Simulation summary

r²SCAN predicts that As2CaNi [Cmcm] has an elastic tensor component C44 of 28.9 GPa, an elastic tensor component C55 of 18.1 GPa and an elastic tensor component C66 of 45.3 GPa. r²SCAN predicts that LaNi2Cu2 [I4/mmm] has an elastic tensor component C11 of 143 GPa, an elastic tensor component C12 of 63.8 GPa, an elastic tensor component C13 of 103 GPa, an elastic tensor component C33 of 163 GPa, an elastic tensor component C44 of 32.0 GPa and an elastic tensor component C66 of 26.9 GPa.